Computed values

According to HSE06 hybrid DFT, Al on Si's site with added H near the interface of nitrided SiO2 on 4H-SiC(11-20) (distance 2.1 Å from interface 1 into 4H-SiC) (remark: one site in one model; a metastable level; the passivant doesn't stay bonded at the defect; its depth differs with its charge; this method missed its lab check) has a defect level (-1/-2) above EV of 4H-SiC of 2.21 eV.